DFT results

[r²SCAN] low-density amorphous InGaZnO4 (5.24 g/cm³), O atom (bonded to 1 In and 2 Ga; 3.59 Å from the defect) at interstitial H (charge -1; as a hydroxyl; nearest metals Ga at 2.3 Å, Zn at 2.6 Å, Ga at 2.7 Å, Ga at 3.0 Å and In at 3.6 Å) (remark: not checked against measurements; a learned potential made the glass; metals trap two of the electrons, and in HSE06 such forms are almost never as stable as charge +1; without the cell's charged background, about 0.2 eV higher per unit of positive charge; with the core hole its sign may differ): initial-state O 1s core-level binding energy shift relative to the O average in the defect-free film = 0.11 eV, initial-state oxygen 1s core-electron binding energy minus that of the same atom without the defect = -0.06 eV